H-terminated Si(100)-(2×1), one H per dimer atom, etch step (*Si)2(*SiH)SiH + Br2(g) → (*Si)2(*SiH)SiBr + HBr(g) (Br2 replacing H), 1.18 nm² supercell by r²SCAN+rVV10 (remark: not checked against measurements) => adsorption energy of the unreacted molecule (negative = exothermic) -0.36 eV
fluorinated bixbyite In2O3(111), F areal density 3.4 × 10¹⁴ cm⁻², ligand transfer F* + AlCl(CH3)2 → CH3* + AlFCl(CH3), which hands CH3 to a top In atom (originally bonded to 3 O and 3 F), 1.78 nm² supercell by r²SCAN+rVV10 (remark: not checked against measurements) => adsorption energy of the unreacted molecule (negative = exothermic) -2.35 eV, energy change of reaction, separated reactants to products after desorption 0.07 eV, reaction energy before product desorption, relative to the separated reactants -2.99 eV, desorption energy of the product molecule 3.07 eV
β-Si3N4(0001) with surface group densities of 6.0 nm⁻² for NH2 and 6.0 nm⁻² for NH, etch step (*N)SiF3 + MeOH(g) → *NH + SiF3(OCH3)(g) (MeOH breaking the last Si-N back bond; once the site has reacted with 2 HF; the site also has a dative bond), cell area 1.50 nm² by rev-vdW-DF2//r²SCAN+rVV10 (remark: not checked against measurements; the reference surface relaxed to a lower form) => adsorption energy of the pre-reaction complex (negative if exothermic) -0.54 eV, ΣE(isolated products) − ΣE(isolated reactants) -0.24 eV, energy of the adsorbed products relative to the separated reactants -0.95 eV, desorption energy E_des of the volatile product 0.72 eV
(0001)-oriented α-Al2O3 with a hydroxylated surface, 15.3 bridge-bonded OH per nm², reaction O-H* + SiMe3(NHSiMe3) → O-SiMe3* + SiMe3(NH2) (first ligand exchange), 1.37 nm² supercell by RPBE//r²SCAN+rVV10 (remark: not checked against measurements) => precursor-state adsorption energy before reaction (negative = bound) 0.43 eV, energy change on going from the separated reactants to the separated products 0.58 eV, reaction energy for the lowest-energy site found, between separated reactants and separated products 0.44 eV, reaction energy ΔE, separated reactants → adsorbed products (before desorption) 0.74 eV, desorption energy E_des (gaseous product) -0.16 eV
OH/H-terminated Si0.5Ge0.5(100) (OH on Si and H on Ge in each dimer, alternating sides of the row), etch step (*Ge)(*GeH)(*Si)Si(OH) + H2O(g) → (*Ge)(*GeH)Si(OH)2 + *SiH (H2O breaking the Si-Si back bond), 1.22 nm² surface cell, reaction at Si breaking its 2.36 Å bond, initial-state bond distances 1.66 Å (O), 2.36 Å (Si), 2.40 Å (Ge) and 2.47 Å (Ge) by RPBE//r²SCAN+rVV10 (remark: not checked against measurements; one random arrangement of the alloy) => adsorption energy of the pre-reaction complex (negative if exothermic) -0.26 eV, relative energy of the product (separated reactants = 0) -0.05 eV
amorphous SiO2 with an OH coverage of 4.1 nm⁻², etch step (*O)2SiF2 + HF(g) → (*O)SiF3 + *OH (HF breaking the Si-O back bond; once the site has reacted with 1 HF), Si site, starting bonds (Å): F 1.57, F 1.57, O 1.61, O 1.61, cell 1.45 nm² by HSE06-D3(BJ)//r²SCAN+rVV10 (remark: not checked against measurements; one patch of a glass that a learned potential made; one site of one small amorphous model; the surface is metastable, as it has a lower form) => adsorption energy of the unreacted molecule (negative = exothermic) -0.68 eV, energy of reaction, separated reactants to product -0.50 eV, reaction energy ΔE = E(product) − E(separated reactants), most favorable site found -0.56 eV
otherwise H-terminated 4H-SiC(000-1) with bilayer steps, reaction H2O(g) → OH* + H* (dissociative adsorption; OH goes to the Si atom and H to the C atom) at an atom of a step's edge and a top atom bonded to it (bare Si and bare C), 2.62 nm² supercell by ωB97M-V//r²SCAN+rVV10 (remark: not checked against measurements) => precursor-state adsorption energy before reaction (negative = bound) -1.03 eV, product energy referenced to the separated reactants -3.95 eV
clean GaN(10-10), reaction Ga(CH3)3(g) → Ga(CH3)2* + CH3* (dissociative adsorption; Ga(CH3)2 goes to the N atom and CH3 to the Ga atom) at two bonded surface atoms (bare Ga and bare N), 1.32 nm² cell by ωB97M-V//r²SCAN+rVV10 (remark: not checked against measurements) => precursor-state adsorption energy before reaction (negative = bound) -1.75 eV, product energy referenced to the separated reactants -2.65 eV
clean MgO(100) surface, etch step *Mg + *OH + HBr(g) → *Mg-Br + H2O(g) (HBr turning OH into H2O; once the site has reacted with 1 HBr), cell area 1.41 nm² by RPBE//r²SCAN+rVV10 (remark: not checked against measurements) => adsorption energy of the pre-reaction complex (negative if exothermic) -0.25 eV, ΣE(isolated products) − ΣE(isolated reactants) 0.49 eV, energy of the adsorbed products relative to the separated reactants 0.64 eV, desorption energy E_des of the volatile product -0.16 eV
surface-fluorinated monoclinic HfO2(-111) (F coverage: 18.3 atoms/nm²), ligand transfer F* + BCl3 → Cl* + BFCl2, which hands Cl to a top Hf atom (originally bonded to 5 F and 3 O; already with 2 Cl in place of as many F; already 2.8 Å from its original site), 1.31 nm² supercell by rev-vdW-DF2//r²SCAN+rVV10 (remark: not checked against measurements; the starting surface has a lower form; the surface is metastable, as it has a lower form) => adsorption energy of the unreacted molecule (negative = exothermic) -0.47 eV, ΔE_r between separated reactants and separated products, surface in its lowest-lying structure found -0.39 eV
clean Si(001) 2×1, reaction BH3(g) → BH2* + H* (dissociative adsorption; BH2 goes to the Sn atom and H to the Si atom) at the two atoms of one dimer (bare Si and bare Sn), 2.36 nm² supercell by r²SCAN+rVV10 (remark: not checked against measurements) => precursor-state adsorption energy before reaction (negative = bound) -1.64 eV, product energy referenced to the separated reactants -1.66 eV
Ge(111) with a monolayer of H (one on each outermost Ge atom), etch step (*Ge)3GeH + NH3(g) → (*Ge)2GeH(NH2) + *GeH (NH3 breaking the Ge-Ge back bond), cell area 1.25 nm² by HSE06-D3(BJ)//r²SCAN+rVV10 with a ωB97M-V cluster correction (remark: not checked against measurements) => adsorption energy of the pre-reaction complex (negative if exothermic) -0.15 eV, relative energy of the product (separated reactants = 0) 1.22 eV
alpha-AlF3 (01-12) slab with one surplus AlF3 formula unit on the surface, ligand transfer F* + SiCl(CH3)3 → Cl* + SiF(CH3)3, which hands Cl to the added Al atom (originally bonded to 5 F), 1.92 nm² supercell by rev-vdW-DF2//r²SCAN+rVV10 (remark: not checked against measurements) => adsorption energy of the unreacted molecule (negative = exothermic) -0.96 eV, energy change of reaction, separated reactants to products after desorption -0.04 eV, reaction energy before product desorption, relative to the separated reactants -0.53 eV, desorption energy of the product molecule 0.48 eV
clean (0001) surface of titanium, etch step CH3F(g) → CH3 (on 3 Ti) + F (on 3 Ti) (CH3F breaking its C-F bond), 1.19 nm² supercell by RPBE//r²SCAN+rVV10 (remark: not checked against measurements; its electronic state is in doubt; r2SCAN+rVV10's magnetism here may be an artefact) => adsorption energy of the unreacted molecule (negative = exothermic) 0.00 eV, energy of reaction, separated reactants to product -3.41 eV
clean TiN(100), etch step NF3(g) → 2 F (each on 1 Ti) + NF (on 2 Ti) (NF3 breaking its N-F bond), 1.16 nm² supercell by r²SCAN+rVV10 (remark: not checked against measurements) => adsorption energy of the unreacted molecule (negative = exothermic) -0.51 eV, energy of reaction, separated reactants to product -7.51 eV